We ran r2SCAN on the (001) surface of Ca9Mo2O9 (I4/mmm) (remark: may be polar) and found that its surface energy γ is 0.75 J m-2.
We ran r2SCAN on monoclinic Y5Co4Ga3 (Pm, monoclinic) and found that its calculated density is 6.33 g/cm^3, its energy relative to competing phases is 173 meV/atom, its cohesive energy Ec is 4.28 eV per atom and its density of states at the Fermi level is 0.52 per eV per atom.
When orthorhombic LiSi3CN3 (Cmc2_1, orthorhombic) is calculated with HSE06, the net magnetic moment μ is 0.00 Bohr magnetons per atom.
We ran r2SCAN on Co2TaAl (Fm-3m) and found that its atomic volume is 12.9 Å3/atom.
We ran r2SCAN on La5Pt14B6 (P4/mmm) and found that its atomic volume is 16.8 Å3/atom.
When Cu2WO4 (Cmc21) is calculated with r2SCAN+U, the incompressibility is 94 GPa.
When monoclinic SrBi2O4 (C2/m, monoclinic) is calculated with PET-MAD corrected by r2SCAN+U, by classical dynamics (remark: perhaps an upper limit), the log₁₀ of the oxygen self-diffusion coefficient (or its upper limit) from molecular dynamics with a DFT-corrected interatomic potential at 1200 K with 2% of O sites vacant is -6.24 cm²/s.
When tetragonal Ag2CuTaS4 (P-42m, tetragonal) is calculated with r2SCAN, the shear modulus G is 15 GPa and the modulus of elasticity in tension is 37 GPa.
When tetragonal Ac2MoO6 (I4_1/acd, tetragonal) is calculated with r2SCAN, the net magnetic moment μ is 0.00 Bohr magnetons per atom.
We ran r2SCAN on rhombohedral V3N2 (R-3c, rhombohedral) and found that its enthalpy of formation is -1.15 eV per atom.
When the (0001) face of hexagonal Nb6As7 (P-6m2, hexagonal) is calculated with r2SCAN (remark: on (0001), nearest to As), the r2SCAN H2(g) dissociative chemisorption barrier is 0.65 eV, the r²SCAN transition state energy for dissociative chemisorption of H2 is 0.65 eV and the r2SCAN dissociative adsorption energy of H2 (adjacent fragments) is -0.45 eV.
We ran r2SCAN+DMFT at 1000 K on pyrochlore iridate Nd2Ir2O7 (double counting: following, kelvin: 1000) (remark: 4f levels left out) and found that its smaller of the magnetic-ion shares of the valence and conduction band edge states in DMFT, taken as 0 when no gap exists or a wide band sets it is 0.00 %.
When rhombohedral PbNdMgTaO6 (R3, rhombohedral) is calculated with HSE06 (remark: 4f levels left out), the calculated E_gap is 4.70 eV.
We ran r2SCAN on tetragonal Ti3Rh2Au2 (I4/mmm, tetragonal) and found that its enthalpy of formation is -0.62 eV per atom.
When the (1 0 0) face of orthorhombic Hf3Ir2CuInSb2 (Imm2, orthorhombic) is calculated with PBEsol, the surface energy γ is 1.88 J m-2.
When CsAuGa2S4 (P2/m) is calculated with the study of doping limits (r2SCAN+rVV10, against HSE06's band edges), the n-type pinning energy below the CBM is 1.92 eV.
When tetragonal CoNb4Te4 (I4/m, tetragonal) is calculated with LDA, the incompressibility is 75 GPa.
We ran r2SCAN on PaCo5 (F-43m) and found that its atomic volume is 13.4 Å3/atom.
We ran r2SCAN on the (1 0 0) face of tetragonal BiMg4Se2I (I-4, tetragonal) and found that its surface energy γ is 0.49 J m-2.
We ran r2SCAN+rVV10 on rhombohedral Ag2PbHgTe4 (R-3m, rhombohedral) and found that its atomic volume is 27.2 Å3/atom.
We ran HSE06 on tetragonal Sr5O4 (I4/m, tetragonal) and found that its calculated E_gap is 0.56 eV.
When the (1 1 0) face of cubic FeCoAs (F-43m, cubic) is calculated with r2SCAN, the surface energy γ is 1.69 J m-2.
When rhombohedral LiLa3CdO6 (R-3c, rhombohedral) is calculated with r2SCAN, the atomic volume is 13.6 Å3/atom.
We ran RPBE on orthorhombic CsPd4TeSe (Amm2, orthorhombic) (remark: on (001)) and found that its zero-charge potential calculated with the RPBE functional is -2.33 V and its double-layer capacitance (RPBE) is 11.2 μF/cm².